ωB97M-V//r2SCAN+rVV10 run on fluorinated m-HfO2(-111) with 18.3 F/nm², etch step HCl(g) → Cl (on 1 Hf) + H (on 1 O), with the surface's Hf-F and Hf-F formed, and O-Hf and Hf-F parted (HCl splitting its H-Cl bond, starting over Hf and O), A = 1.31 nm² per surface cell (remark: not checked against measurements; a higher saddle may lie on the way; the saddle covers only a later part of the step; the saddle covers only part of the step; the surface is metastable, as it has a lower form) finished: reverse barrier = 0.15 eV
HSE run on α-quartz silica (space group #154), Zr-Ga pair (Zr_Si–Ga_Si), charge 0, spin 1/2, about C1 symmetry, nucleus: Ga with 4 O at 1.75 to 1.93 Å, part of the defect, 1.93 Å from the atom with the most spin (remark: HSE06, which gave the structure, may spread the hole too far) finished: quadrupole coupling eQVzz/h of ⁶⁹Ga = 57.9 MHz, field-gradient asymmetry η = 0.48, net spin on the atom (in its Voronoi cell) = -0.010 electrons, net s spin on the atom (in its PAW sphere) = -0.004 electrons, net p spin on the atom (in its PAW sphere) = -0.010 electrons